Relaxed structures from a DFT study of interstitial Ga near the interface of amorphous HfO2 on amorphous In3GaZn2O8

They can include metastable forms and reference structures, such as a clean host or a free molecule. Learned potentials proposed many of the starting structures, and made any amorphous part.

A periodic cell (Ga11Hf40In30O160Zn20, charge +1), relaxed in r2SCAN:
261
Lattice="11 0 0 0 11 0 0 0 26.6804" pbc="T T T"
O 4.364 5.752 0.196
In 1.717 9.21 0.223
O 4.96 0.107 0.532
O 3.498 8.241 0.649
Ga 0.633 3.995 0.813
O 10.334 5.38 0.846
In 9.581 1.762 0.923
O 0.474 7.681 1.07
Zn 5 1.967 1.208
Zn 6.914 7.287 1.252
O 6.862 5.23 1.353
O 7.342 9.713 1.396
O 8.835 7.372 1.494
Ga 3.869 6.677 1.673
O 0.52 2.347 1.76
In 5.001 9.442 1.805
In 9.519 9.419 1.762
O 0.65 10.161 1.848
In 1.943 0.869 1.9
Zn 7.162 0.454 2.261
In 8.713 5.164 2.267
Ga 0.331 6.455 2.424
O 9.164 0.395 2.478
O 6.456 2.276 2.538
O 1.19 4.758 2.472
O 3.572 1.979 2.631
O 5.408 7.455 2.611
O 9.195 3.152 2.734
Zn 6.012 4.167 2.737
O 3.107 10.161 2.837
O 5.812 10.541 3.508
In 2.809 5.698 3.648
O 10.047 5.963 3.675
In 1.413 9.226 3.661
O 1.332 7.223 3.817
Zn 4.175 0.437 3.86
In 0.122 3.426 3.888
O 10.163 9.219 3.881
Zn 7.79 2.451 4
O 4.696 4.571 4.052
O 7.491 5.199 4.064
O 0.742 1.349 4.317
Zn 3.567 2.994 4.351
In 9.937 0.257 4.488
In 5.789 6.468 4.645
In 9.302 7.522 4.742
O 7.292 7.972 4.835
O 2.054 4.148 4.948
O 7.966 0.657 4.955
In 6.689 9.86 5.294
O 3.523 1.341 5.445
O 9.865 3.643 5.546
O 3.701 6.889 5.554
O 1.838 9.505 5.72
O 7.117 3.047 5.785
Ga 8.11 4.625 5.782
O 4.711 9.721 6.199
In 1.519 0.976 6.273
O 6.341 5.558 6.436
Ga 3.293 8.517 6.427
O 10.583 0.029 6.521
In 2.667 5.301 6.641
O 9.91 7.989 6.628
Ga 4.316 0.399 6.917
In 7.639 1.353 6.995
Zn 5.615 3.631 6.959
Zn 0.339 9.189 6.999
O 7.403 10.28 7.201
O 8.888 5.321 7.332
O 5.576 1.566 7.443
In 10.561 3.914 7.63
O 0.945 5.518 7.621
O 3.932 4.178 7.677
O 2.78 0.254 7.87
O 0.891 2.218 7.908
Ga 9.161 7.019 7.961
O 9.098 2.301 8.077
O 2.794 8.068 8.144
Zn 6.365 6.077 8.242
In 10.328 0.57 8.585
O 7.572 7.529 8.79
O 6.39 4.086 8.87
O 0.526 9.771 8.864
Zn 1.445 6.732 9.085
In 7.045 9.636 9.119
O 10.403 7.023 9.32
Zn 2.147 1.951 9.37
Zn 5.436 1.265 9.459
In 2.664 9.757 9.514
O 4.973 10.329 9.58
O 7.314 1.141 9.681
In 4.413 4.425 9.739
O 9.074 10.014 9.726
In 8.055 3.314 9.772
O 10.039 4.228 9.789
O 4.014 2.397 9.919
O 5.306 6.433 9.889
O 2.689 5.645 10.258
Ga 10.512 8.798 10.264
O 10.438 1.2 10.528
O 2.32 0.434 10.711
O 1.367 8.034 10.684
Ga 9.797 5.892 10.795
In 7.044 7.064 11.076
O 1.671 2.95 11.189
O 8.02 5.246 11.2
In 3.787 7.178 11.18
O 6.671 9.099 11.19
In 8.546 0.535 11.266
O 9.181 7.657 11.363
In 10.615 3.027 11.602
O 3.554 9.152 11.601
Ga 5.164 10.112 11.582
Zn 0.788 0.379 11.845
O 8.495 2.661 11.777
In 3.564 1.884 11.942
O 4.098 4.076 12.071
In 2.045 4.775 12.117
O 10.828 9.685 12.067
O 5.456 0.883 12.213
O 10.889 5.229 12.17
O 5.422 6.767 12.584
In 1.366 8.351 12.781
Zn 8.054 4.187 12.913
O 10.821 1.498 13.143
In 9.165 8.795 13.13
O 8.107 10.691 13.07
O 2.612 6.592 13.166
Ga 5.003 5.101 13.28
O 2.603 0.964 13.558
O 5.223 9.855 13.671
O 6.402 4.076 13.806
O 10.742 7.499 13.867
O 1.236 3.913 13.951
O 7.742 7.673 14.048
Zn 5.899 8.059 14.024
Hf 6.361 0.438 14.226
Zn 3.396 10.353 14.342
O 9.217 4.573 14.4
Hf 10.986 5.583 14.373
Zn 9.767 0.704 14.663
Hf 1.174 2.01 14.688
O 2.254 8.763 14.665
O 4.307 5.294 14.996
O 5.186 1.936 15.085
O 8.066 0.469 15.401
Hf 3.147 7 15.355
O 0.471 10.925 15.356
Zn 8.288 6.715 15.571
O 10.431 2.407 15.658
O 4.9 7.985 15.682
Hf 5.808 3.904 15.779
O 1.497 5.911 15.819
O 2.458 2.369 16.212
O 10.004 5.963 16.234
O 5.842 10.772 16.166
O 3.104 10.719 16.281
O 7.471 2.825 16.378
Hf 9.26 3.86 16.413
O 6.918 5.481 16.366
Hf 1.352 9.744 16.669
Hf 4.321 1.208 16.839
O 7.641 7.973 17.022
Hf 5.816 8.96 17.208
Hf 7.782 0.942 17.322
O 4.622 3.426 17.337
O 2.502 7.841 17.276
O 10.798 8.305 17.355
O 0.14 4.123 17.562
Hf 0.644 6.431 17.634
O 9.479 10.711 17.642
Hf 2.024 3.334 17.887
O 9.237 2.106 18.227
O 8.628 4.676 18.178
O 5.925 1.296 18.298
Hf 7.071 6.037 18.332
Hf 9.038 8.833 18.311
O 5.309 7.418 18.434
O 4.489 9.935 18.517
O 7.223 10.056 18.517
O 1.276 10.691 18.463
O 3.347 1.891 18.661
O 2.182 5.199 18.695
O 0.887 2.165 19.11
Hf 10.474 0.591 19.216
O 5.974 4.827 19.323
Hf 5.216 3.018 19.421
Hf 10.05 3.701 19.406
Hf 3.596 8.182 19.354
O 10.681 5.893 19.469
O 8.349 7.21 19.456
O 1.486 7.746 19.723
O 9.996 9.512 19.98
Hf 5.894 10.756 20.028
Hf 2.477 0.714 20.087
O 6.809 2.435 20.471
Hf 1.529 5.801 20.61
O 3.623 6.596 20.614
O 4.492 1.075 20.724
O 9.803 1.974 20.685
O 8.688 4.521 20.677
O 2.703 9.745 20.722
O 5.074 9.102 20.921
O 0.614 0.215 20.997
O 0.457 4.029 21.028
O 4.257 3.721 21.108
Hf 9.304 6.356 21.092
Hf 0.689 9.101 21.163
O 7.335 10.704 21.369
O 2.263 1.974 21.706
Hf 7.487 3.487 21.947
O 0.102 7.002 21.853
O 8.04 7.623 22.038
Hf 0.276 2.183 22.079
Hf 4.398 5.523 22.169
O 6.411 5.218 22.329
O 2.259 5.658 22.502
Hf 4.107 2.205 22.636
Hf 3.865 9.222 22.572
Hf 8.202 9.532 22.613
O 1.938 8.605 22.809
O 10.215 9.412 22.759
O 8.877 5.367 23.017
O 4.106 0.128 23.124
O 6.162 2.374 23.209
O 8.897 2.615 23.24
O 4.724 7.413 23.221
O 4.018 4.096 23.596
O 0.589 0.71 23.71
Hf 7.307 6.577 23.744
O 0.407 3.285 23.819
Hf 1.326 6.883 23.774
O 7.255 8.64 24.214
O 8.595 10.904 24.215
Hf 9.673 4.244 24.539
Hf 7.509 1.71 24.613
O 3.162 1.956 24.614
Hf 10.505 10.257 24.647
O 3.757 9.263 24.829
O 6.104 0.194 24.89
O 5.795 5.838 24.905
O 10.934 5.915 24.869
O 2.785 6.332 25.014
O 0.57 8.507 25.213
Hf 4.099 0.2 25.27
Hf 1.097 1.932 25.272
O 7.935 3.541 25.397
O 8.435 6.26 25.421
Hf 4.504 7.395 25.403
Hf 3.717 4.285 25.554
Hf 7.289 9.905 25.988
O 10.794 0.562 26.152
O 10.48 3.118 26.166
O 9.282 9.165 26.181
Zn 6.572 4.585 26.253
Hf 10.024 7.13 26.301
O 5.133 3.131 26.363
O 2.039 3.604 26.366
O 2.33 0.276 26.468
O 6 8.319 26.514
O 7.906 0.965 26.567

A periodic cell (Ga11Hf40In30O160Zn20, charge +1), relaxed in r2SCAN:
261
Lattice="11 0 0 0 11 0 0 0 26.6804" pbc="T T T"
O 4.176 5.554 0.128
O 5.126 10.865 0.519
Ga 0.823 4.069 0.73
Ga 1.745 8.997 0.748
O 3.451 8.224 0.832
In 9.565 1.792 0.926
O 10.511 5.367 0.99
O 0.453 7.696 1.007
Zn 5.114 1.723 1.194
O 6.952 5.291 1.503
O 8.882 7.318 1.592
Zn 6.935 7.443 1.559
O 7.351 9.573 1.56
In 9.616 9.373 1.772
O 0.593 2.583 1.903
O 0.79 10.104 1.912
In 1.903 0.932 1.953
O 1.949 4.987 2.021
In 3.67 6.385 2.029
In 4.845 9.442 2.026
Zn 7.243 0.322 2.388
In 8.879 5.236 2.368
Ga 0.715 6.396 2.395
O 9.261 0.357 2.477
O 3.616 2.125 2.46
O 6.486 2.225 2.5
Zn 5.965 4.049 2.568
O 9.14 3.16 2.757
O 5.344 7.524 2.794
O 3.122 10.382 2.989
O 2.108 7.34 3.198
Zn 3.013 3.739 3.343
O 4.58 4.966 3.468
O 5.769 10.668 3.605
O 10.51 5.911 3.699
In 1.58 9.203 3.844
Zn 4.231 0.817 3.877
O 10.303 9.061 3.886
Zn 7.801 2.392 3.992
In 10.991 3.338 3.96
O 7.873 5.589 4.237
O 0.704 1.236 4.252
In 9.971 0.083 4.539
In 5.744 6.541 4.682
In 9.244 7.359 4.683
O 8.028 0.642 4.948
O 1.847 3.837 4.857
O 7.275 8.062 4.864
In 6.64 9.9 5.376
O 3.51 1.348 5.515
O 9.787 3.625 5.628
O 7.048 3.054 5.671
O 3.836 6.863 5.745
Ga 8.078 4.619 5.846
O 1.877 9.145 5.882
In 1.544 1.295 6.23
In 2.604 5.208 6.251
O 6.301 5.453 6.359
O 4.745 9.679 6.397
O 10.715 0.058 6.537
O 9.873 7.979 6.555
Ga 3.408 8.396 6.659
Ga 4.246 0.396 6.927
Zn 5.487 3.546 6.877
In 7.633 1.41 6.975
Zn 0.305 9.181 7.018
O 7.488 10.337 7.227
O 5.572 1.539 7.428
O 8.811 5.338 7.415
O 3.808 4.167 7.526
O 0.993 5.557 7.458
In 10.551 3.999 7.667
O 2.7 0.342 7.889
O 0.854 2.314 7.943
Ga 9.126 7.081 7.933
O 9.082 2.32 8.087
Zn 6.435 6.016 8.162
O 2.975 8.066 8.454
In 10.334 0.585 8.577
O 7.528 7.565 8.745
O 6.357 4.034 8.788
O 0.525 9.75 8.895
Zn 1.404 6.689 8.998
In 7.036 9.681 9.12
O 10.39 7.028 9.274
Zn 5.427 1.306 9.447
Zn 2.111 2.025 9.398
In 2.635 9.916 9.505
In 4.349 4.428 9.573
O 4.937 10.382 9.601
O 7.296 1.168 9.71
O 9.077 10.03 9.739
In 8.029 3.338 9.77
O 10.038 4.253 9.796
O 5.333 6.372 9.776
O 3.995 2.428 9.912
O 2.673 5.635 10.194
Ga 10.516 8.786 10.283
O 10.448 1.227 10.525
In 3.755 7.339 10.707
O 1.295 7.919 10.747
O 2.301 0.51 10.771
Ga 9.792 5.919 10.782
In 6.991 7.06 11.057
O 6.597 9.08 11.148
O 1.658 3.007 11.193
O 7.998 5.263 11.164
In 8.557 0.567 11.261
O 9.155 7.669 11.335
In 10.619 3.06 11.618
O 3.489 9.155 11.585
Ga 5.115 10.125 11.585
O 8.506 2.693 11.782
Zn 0.754 0.388 11.867
In 3.565 1.942 11.967
O 4.057 4.086 12.085
In 2.051 4.848 12.086
O 10.82 9.692 12.08
O 5.432 0.891 12.229
O 10.877 5.262 12.169
O 5.252 6.83 12.473
In 1.371 8.351 12.801
Zn 8.103 4.243 12.907
O 8.04 10.668 13.016
In 9.123 8.794 13.11
O 10.816 1.513 13.168
Ga 4.988 5.159 13.21
O 2.312 6.507 13.414
O 2.631 1.006 13.611
O 6.42 4.173 13.748
O 5.185 9.853 13.661
O 1.231 3.919 13.942
O 10.686 7.565 13.92
O 7.667 7.646 13.983
Zn 5.81 8.03 13.988
Hf 6.368 0.402 14.197
O 9.271 4.637 14.39
Hf 0.068 5.649 14.37
Zn 3.388 10.372 14.391
Zn 9.801 0.737 14.702
Hf 1.189 2.056 14.691
O 2.245 8.787 14.722
O 5.231 1.959 15.044
O 4.354 5.324 14.973
O 8.101 0.39 15.376
Hf 3.136 6.965 15.363
O 0.516 10.985 15.393
Zn 8.303 6.744 15.511
O 10.431 2.436 15.701
Hf 5.86 3.917 15.708
O 4.88 8.008 15.702
O 1.522 5.863 15.926
O 2.483 2.406 16.23
O 5.836 10.773 16.161
O 7.527 2.805 16.317
O 7.021 5.438 16.348
O 10.016 5.991 16.253
Hf 9.265 3.918 16.399
O 3.153 10.719 16.365
Hf 1.355 9.752 16.661
Hf 4.357 1.264 16.791
O 7.639 7.962 17.015
Hf 5.828 8.971 17.249
Hf 7.84 0.931 17.282
O 4.718 3.445 17.317
O 2.517 7.831 17.32
O 10.823 8.293 17.323
O 0.112 4.128 17.612
O 9.563 10.699 17.637
Hf 0.598 6.408 17.666
Hf 1.97 3.299 17.919
O 8.634 4.64 18.22
O 5.964 1.316 18.255
Hf 7.085 6.021 18.315
Hf 9.069 8.828 18.285
O 9.185 2.042 18.353
O 5.298 7.335 18.387
O 7.271 10.083 18.456
O 1.389 10.603 18.51
O 3.376 1.9 18.667
O 2.198 5.172 18.727
O 4.613 9.824 18.761
O 0.84 2.082 19.052
Hf 3.497 8.093 19.192
Hf 10.47 0.525 19.301
Hf 5.211 3.016 19.372
Hf 10.044 3.656 19.449
O 6.086 4.769 19.396
O 8.344 7.194 19.439
O 10.667 5.864 19.524
O 1.462 7.716 19.761
O 10.147 9.402 19.9
Hf 2.612 0.547 20.035
Hf 6.237 0.029 20.094
O 6.774 2.233 20.468
Hf 1.536 5.765 20.612
O 3.69 6.664 20.612
O 4.545 1.043 20.744
O 9.889 1.945 20.776
O 8.718 4.47 20.786
O 2.975 9.584 20.803
O 0.753 0.124 20.999
O 0.538 3.983 21.003
O 8.002 10.87 20.953
O 4.312 3.741 21.087
Hf 9.269 6.361 21.119
Hf 0.681 9.072 21.247
O 2.32 1.943 21.559
O 5.856 9.653 21.663
Hf 7.399 3.421 21.925
O 0.092 7 21.866
O 7.989 7.662 22.017
Hf 0.401 2.111 22.067
Hf 4.442 5.566 22.146
O 6.457 5.204 22.351
O 2.293 5.649 22.5
Hf 8.001 9.639 22.492
Hf 4.079 2.219 22.567
Hf 4.134 9.271 22.612
O 10.06 9.52 22.638
O 1.954 8.649 22.955
O 8.973 5.515 23.11
O 3.955 0.169 23.21
O 6.08 2.329 23.204
O 8.67 2.716 23.335
O 4.855 7.35 23.262
O 4.058 4.179 23.59
Hf 7.311 6.639 23.739
Hf 1.1 6.68 23.745
O 0.605 0.595 23.76
O 0.296 3.193 23.774
O 8.497 0.032 24.109
O 7.327 8.632 24.303
O 3.127 2.074 24.453
Hf 9.628 4.164 24.577
Hf 10.243 10.249 24.644
Hf 7.363 1.746 24.753
O 10.903 8.174 24.756
O 4.117 9.314 24.828
O 6.12 0.12 24.852
O 5.832 5.762 24.971
O 2.558 7.015 25.041
In 1.988 9.232 24.987
O 0.002 5.653 25.069
Hf 4.194 0.45 25.325
Hf 1.095 1.879 25.309
Hf 3.935 3.937 25.525
O 8.408 6.167 25.503
Hf 4.534 7.277 25.53
O 7.974 3.485 25.653
O 5.19 2.457 26.059
Hf 7.143 9.841 26.124
O 10.757 0.543 26.18
O 10.543 3.099 26.217
O 2.086 3.632 26.161
Zn 6.961 4.971 26.326
Hf 10.002 7.081 26.303
O 9.203 9.198 26.297
O 2.503 0.807 26.561
O 7.863 0.878 26.644
O 6.006 8.156 26.616

A periodic cell (Ga11Hf40In30O160Zn20, charge +1), relaxed in r2SCAN:
261
Lattice="11 0 0 0 11 0 0 0 26.6804" pbc="T T T"
O 5.812 8.251 0.083
Ga 2.216 6.481 0.185
In 1.388 9.487 0.215
O 3.133 8.238 0.41
O 3.947 5.584 0.469
O 5.036 10.889 0.5
Ga 0.689 3.929 0.801
In 9.611 1.582 0.875
O 10.4 5.311 0.862
Zn 5.11 1.722 1.17
O 0.697 2.098 1.158
O 0.065 7.966 1.171
Zn 6.742 7.143 1.417
O 7.451 9.609 1.397
O 6.861 5.091 1.486
O 8.659 7.192 1.502
In 4.727 9.243 1.817
In 9.489 9.247 1.871
O 0.709 10.242 2.086
Ga 0.648 6.345 2.171
In 1.913 0.93 2.284
In 8.814 5.181 2.331
Zn 7.197 0.248 2.372
O 9.203 0.315 2.489
O 6.575 2.116 2.525
O 1.451 4.494 2.47
In 3.599 5.953 2.515
O 3.703 1.965 2.608
Zn 5.96 3.892 2.65
O 9.376 3.162 2.764
O 5.224 7.334 2.775
O 3.162 10.153 2.95
O 2.035 7.097 3.225
O 5.836 10.389 3.505
O 10.45 5.993 3.596
In 1.506 9.021 3.67
O 4.646 4.669 3.799
Zn 4.318 0.438 3.892
Zn 7.975 2.384 3.95
O 10.233 9.07 3.934
In 0.161 3.738 4.035
O 0.763 1.491 4.142
Zn 3.44 3.124 4.175
O 7.861 5.559 4.24
In 10.09 0.176 4.444
In 5.839 6.535 4.733
In 9.276 7.344 4.731
O 8.103 0.636 4.945
O 7.313 8.036 4.909
O 1.956 3.712 5.271
O 3.599 1.421 5.37
In 6.725 9.901 5.357
O 7.147 3.075 5.639
O 9.898 3.778 5.666
O 3.887 6.918 5.674
O 1.854 9.156 5.701
Ga 8.138 4.641 5.878
In 1.576 1.532 6.197
O 4.736 9.797 6.259
O 10.82 0.197 6.442
In 2.7 5.33 6.417
O 6.351 5.471 6.435
Ga 3.395 8.501 6.509
O 9.908 8.036 6.581
Ga 4.282 0.488 6.885
In 7.685 1.428 6.938
Zn 0.363 9.277 6.933
Zn 5.592 3.617 6.957
O 7.48 10.368 7.226
O 5.611 1.614 7.403
O 8.847 5.4 7.45
O 1.033 5.664 7.522
O 3.897 4.231 7.621
In 10.61 4.093 7.712
O 2.726 0.437 7.803
O 0.875 2.387 7.997
Ga 9.165 7.143 7.963
O 9.112 2.368 8.064
Zn 6.441 6.077 8.235
O 2.925 8.162 8.267
In 10.408 0.662 8.535
O 7.554 7.615 8.771
O 0.542 9.829 8.824
O 6.39 4.099 8.857
Zn 1.496 6.832 9.027
In 7.058 9.736 9.13
O 10.422 7.083 9.311
Zn 5.458 1.355 9.429
Zn 2.177 2.043 9.387
In 2.683 9.897 9.468
O 4.962 10.432 9.58
O 7.323 1.191 9.697
In 4.384 4.5 9.67
O 9.108 10.073 9.721
In 8.073 3.362 9.762
O 10.069 4.297 9.815
O 4.038 2.474 9.925
O 5.328 6.462 9.865
O 2.689 5.722 10.256
Ga 10.544 8.863 10.252
O 10.476 1.264 10.504
O 2.342 0.517 10.719
O 1.35 8.091 10.697
Ga 9.816 5.969 10.798
In 7.048 7.125 11.054
In 3.806 7.278 11.095
In 8.595 0.59 11.247
O 1.698 3.022 11.218
O 8.032 5.307 11.182
O 6.644 9.152 11.168
O 9.179 7.721 11.357
In 10.643 3.088 11.6
O 3.544 9.222 11.608
Ga 5.152 10.183 11.572
Zn 0.802 0.433 11.835
O 8.53 2.719 11.768
In 3.592 1.964 11.961
O 4.099 4.141 12.076
In 2.063 4.862 12.121
O 10.833 9.753 12.081
O 5.462 0.935 12.237
O 10.902 5.298 12.181
O 5.415 6.843 12.566
In 1.381 8.416 12.785
Zn 8.073 4.247 12.891
O 8.094 10.738 13.032
O 10.846 1.551 13.143
In 9.164 8.848 13.126
O 2.612 6.659 13.206
Ga 5.023 5.172 13.255
O 2.635 1.027 13.587
O 5.219 9.898 13.684
O 6.42 4.141 13.786
O 10.745 7.563 13.877
O 1.25 3.984 13.963
Zn 5.885 8.102 14.048
O 7.738 7.746 14.073
Hf 6.382 0.451 14.215
O 9.221 4.636 14.393
Hf 10.991 5.645 14.373
Zn 3.405 10.404 14.383
Zn 9.796 0.762 14.659
Hf 1.195 2.082 14.683
O 2.246 8.822 14.702
O 4.332 5.337 14.987
O 5.203 1.966 15.068
Hf 3.161 7.024 15.332
O 0.517 0.011 15.374
O 8.107 0.432 15.383
Zn 8.275 6.752 15.57
O 10.435 2.46 15.654
Hf 5.83 3.929 15.748
O 4.888 8.043 15.717
O 1.496 5.972 15.837
O 2.477 2.407 16.228
O 9.992 5.992 16.249
O 5.864 10.798 16.192
O 7.493 2.821 16.33
Hf 9.248 3.9 16.402
O 6.953 5.475 16.373
O 3.157 10.718 16.363
Hf 1.341 9.778 16.656
Hf 4.351 1.259 16.821
O 7.623 7.965 17.062
Hf 7.819 0.936 17.292
O 4.674 3.457 17.346
O 2.514 7.863 17.302
O 10.812 8.309 17.317
Hf 5.829 8.994 17.286
O 0.129 4.14 17.575
Hf 0.601 6.42 17.646
O 9.539 10.708 17.622
Hf 1.999 3.321 17.918
O 8.619 4.67 18.187
O 5.95 1.323 18.281
O 9.217 2.084 18.264
Hf 9.062 8.842 18.298
Hf 7.062 6.035 18.351
O 5.275 7.348 18.393
O 7.273 10.103 18.502
O 1.356 10.646 18.494
O 3.367 1.891 18.672
O 2.168 5.211 18.703
O 4.625 9.831 18.777
O 0.872 2.121 19.067
Hf 3.469 8.104 19.179
Hf 10.487 0.556 19.258
Hf 5.201 3.019 19.406
Hf 10.043 3.68 19.42
O 6.039 4.796 19.422
O 10.633 5.877 19.495
O 8.309 7.224 19.496
O 1.409 7.721 19.728
O 10.099 9.463 19.893
Hf 6.185 0.014 20.132
Hf 2.563 0.615 20.08
O 6.777 2.265 20.483
Hf 1.478 5.772 20.613
O 3.629 6.666 20.581
O 9.864 1.955 20.701
O 8.657 4.482 20.687
O 2.902 9.623 20.729
O 4.516 1.071 20.758
O 0.696 0.134 21.009
O 0.473 4.008 21.013
O 4.202 3.714 21.058
Hf 9.227 6.337 21.14
O 7.897 10.824 21.089
Hf 0.651 9.067 21.194
O 2.258 1.947 21.657
O 5.753 9.591 21.664
Hf 7.462 3.428 21.945
O 0.051 6.949 21.88
Hf 0.306 2.126 22.119
Hf 4.354 5.519 22.107
O 7.927 7.56 22.131
O 6.344 5.121 22.403
O 2.251 5.691 22.498
Hf 7.787 9.525 22.541
Hf 4.058 2.214 22.621
Hf 3.946 9.24 22.591
O 10.02 9.318 22.648
O 1.909 8.609 22.83
O 8.798 5.324 23.024
O 3.874 0.171 23.144
O 6.118 2.302 23.16
O 8.845 2.561 23.201
O 4.706 7.305 23.21
O 4.004 4.111 23.557
Hf 1.212 6.907 23.716
O 0.471 0.683 23.767
O 0.389 3.245 23.808
Hf 7.175 6.487 23.792
O 8.42 10.803 24.11
O 6.891 8.511 24.334
Hf 9.668 4.16 24.495
Hf 10.33 10.123 24.494
Hf 7.466 1.651 24.596
O 3.208 2.042 24.672
O 3.899 9.262 24.709
O 10.84 5.902 24.84
O 6.037 0.201 24.869
O 2.737 6.409 25.04
O 5.639 5.741 25.109
Hf 4.056 0.205 25.245
O 0.463 8.437 25.174
O 7.869 3.5 25.317
Hf 1.053 1.824 25.43
Hf 4.524 7.466 25.394
Hf 3.807 4.099 25.529
O 8.302 6.162 25.463
O 9.083 8.999 25.983
Hf 7.16 9.846 26.049
O 10.343 2.977 26.085
O 10.783 0.217 26.181
O 1.959 3.702 26.166
Zn 6.68 4.549 26.338
Hf 9.879 7.089 26.279
O 2.353 0.311 26.409
O 5.201 3.034 26.437
O 7.903 0.876 26.509
